According to DFT (PBEsol), ordered Al0.375In0.625P (C2/m, No. 12) (remark: doubtful: the cell and its end members may not have kept one structure) has a mixing energy relative to AlP and InP in the P63/mmc structure of 53.83 meV atom⁻¹.
At the r2SCAN meta-GGA level, a (10-10) slab of Sr3AuIn3Ge2 (strontium gold indium germanide) (P-62m, No. 189) (13.0 Å film) shows an electron work function of 2.80 eV.
According to PET-MAD-S 1.6 (machine-learned potential), a (100) slab of SnSi4C2Ge3 (Imm2, No. 44) (7.0 Å film) has a specific surface energy of 1.04 J/m2.
According to DFT (PBEsol), a (001) slab of V2Mo5 intermetallic (C2/m, No. 12) (20.4 Å film) has a DOS within ~0.2 eV of E_F of 0.640 states/eV per atom.
At the TM level, KAgReBr6 (potassium silver rhenium bromide) (P312, No. 149) shows a net magnetic moment μ of 0.33 μB per atom.
At the MS0 level, a neutral Ti vacancy (14-fold site) in Ti6Al2P (P-62m) (54-atom cell) shows a DOS within ~0.4 eV of E_F of 0.864 states/eV per atom.
At the r2SCAN meta-GGA level, a neutral Te vacancy in Ta4CuTe4Se4 (I-4m2, No. 119) (26-atom cell) (remark: doubtful: the average over energy may be far from the value at the Fermi level itself, and can even change the other way) shows a DOS within ~0.4 eV of E_F of 0.409 states/eV per atom.
According to r2SCAN meta-GGA, Li at the Au position (6-fold site) in YPdAu4 intermetallic (R3m, No. 160) (1 in 16) has a cell parameter a of 5.397 Å, a unit-cell parameter c of 13.29 Å, an avg. dopant–NN distance (6 neighbors) of 2.578 Å and a relative change in mean atomic volume of -1.399 %.
According to DFT-LDA, N at the S position (2-fold site) in ordered In0.5Al0.5S (C2/m, No. 12) (1 in 16) (remark: doubtful: it includes the strain energy of another functional's geometry) has a substitutional energy of 1.53 eV.
According to HISS, a film with its surfaces parallel to the (110) planes of Sr2Ir intermetallic (about 8 Å thick) has a calculated energy band gap of 0.00 eV.
At the SevenNet-l3i5 (machine-learned potential) level, arsenopyrite-type FeAsTe shows a volume per atom of 18.3 Å³/atom.
According to DFT-LDA, a neutral Cd vacancy in Cd2HgZnS4 (cadmium mercury zinc sulfide) (Pmm2, No. 25) (32-atom cell, from the pure elements) (remark: doubtful: it includes the strain energy of another functional's geometry) has a ΔE_f of 3.85 eV.
According to r2SCAN meta-GGA, Cs2Sn2O3 (cesium tin oxide) (R-3m, No. 166) has a calculated largest energy gap near the Fermi level of 1.299 eV and a calculated E_LUMO − E_HOMO of 1.299 eV.
According to HSE06 hybrid DFT, Mn at the vanadium position (site 1 of 5) in V11Ru intermetallic (C2/m, No. 12) (1 in 22) has a substitutional energy of 0.94 eV.
At the MGGAC level, La2Ni2Au intermetallic (Cmmm, No. 65) shows a DOS within ~0.2 eV of E_F of 0.777 states/eV per atom.
According to N12, Mn at the Zr position in ZrGeO4 (C2/c, No. 15) (1 in 4) (remark: doubtful: it includes the strain energy of another functional's geometry) has a substitutional energy of 7.99 eV.
According to r2SCAN meta-GGA, a neutral In vacancy (site 2 of 6) in In6P2AsSb3 (Pmm2, No. 25) (24-atom cell) has a mean outward displacement of first-shell atoms from the defect site of -0.465 Å and a largest host-atom relaxation distance of 1.208 Å.
According to vdW-DF3-opt2, a (11-20) slab of CaZnGe (calcium zinc germanide) (P-6m2, No. 187) (6.3 Å film) (remark: doubtful: it includes the strain energy of another functional's geometry) has a specific surface energy of 1.17 J/m2.
According to r2SCAN meta-GGA, a film with its surfaces parallel to the (100) planes of CaZnAl intermetallic (about 9 Å thick (on the ordered crystal's own axes)) has a DOS within ~0.2 eV of E_F of 0.583 states/eV per atom.
At the DFT (PBEsol) level, a nanosheet of TaMn2S6 (tantalum manganese sulfide) shows a cell parameter a of 3.277 Å, a b-axis lattice constant of 16.72 Å and a thickness excluding van der Waals radii of 3.017 Å.
According to DFT (PBEsol), Ag at the Au position in Zr2AuAl2 intermetallic (P4/mbm, No. 127) (1 in 8) has a substitutional energy of 1.07 eV.
At the DFT (PBEsol) level, a substitutional Sb atom in hexagonal close-packed Ru (1 in 36) shows a substitutional energy of 0.93 eV.
At the optB88-vdW level, As at the Ge position (9-fold site) in WCoGe (tungsten cobalt germanide) (P31m, No. 157) (1 in 9) (remark: doubtful: it includes the strain energy of another functional's geometry) shows a substitutional energy of -0.28 eV.
At the vdW-DF-C09 level, Bi4SeS2 (C2/m) shows a DOS within ~0.4 eV of E_F of 0.198 states/eV per atom.
At the PET-OMat-S+D3(BJ) (machine-learned potential) level, Na2HfI6 (R-3) shows a lowest ω_opt(Γ) (< 0 if imaginary) of 28.23 cm-1.
According to OFR2, Ni at the Rh position (site 1 of 2) in V5Rh4Pd intermetallic (P4/mmm, No. 123) (25% Ni) has a DOS within ~0.4 eV of E_F of 1.091 states/eV per atom.
At the HSE06 hybrid DFT level, a film with its surfaces parallel to the (110) planes of Au2Al intermetallic (about 8 Å thick, with Ga for the outermost Al) shows an electron work function of 4.57 eV.
At the HSE06 hybrid DFT level, a (11-20) slab of HgZn3S3Te (P3m1, No. 156) (8.0 Å film) shows an ionization potential of 6.01 eV.
At the r2SCAN meta-GGA level, a (10-10) slab of Ca6Pd2Ge (calcium palladium germanide) (P-62m, No. 189) (13.4 Å film) shows an electron work function of 2.79 eV.
According to DFT-LDA, a (110) slab of MgNbCo2 intermetallic (Fm-3m, No. 225) (8.4 Å film) has a DOS within ~0.2 eV of E_F of 0.933 states/eV per atom and a largest atomic spin magnetic moment of 0.000 μ_B.
According to r2SCAN meta-GGA, a (110) slab of Ba2YNbO6 (barium yttrium niobium oxide) (Fm-3m, No. 225) (11.9 Å film) has an E_vac − E_CBM of 2.46 eV.
At the r2SCAN+D3(BJ) level, Sc substituting for V (4-fold site) in β-V2O5 (P21/m) (1 in 8) shows a cell parameter a of 6.269 Å, a b-axis lattice constant of 3.580 Å, a unit-cell parameter c of 7.179 Å, an avg. dopant–NN distance (4 neighbors) of 2.009 Å and a relative change in mean atomic volume of 2.574 %.